According to PET-OMAD-S (machine-learned potential), orthorhombic PdNb8 (Fmmm, orthorhombic) has a ΔH_f of -0.03 eV atom⁻¹.